Computed values

According to HSE06, half-Heusler ScPtSb in F-43m has a net magnetic moment of 0.00 μB/atom.
According to r²SCAN, ZnSc8Ti9N18 in R3m, No. 160 has a volume of 10.3 Å³/atom.
At the r²SCAN level, a (211)-oriented Fe2CoIr surface in Fm-3m, No. 225 shows a work function of 4.36 eV.
According to r2SCAN+rVV10, YAlB4 in Pbam has a bulk modulus of 184 GPa.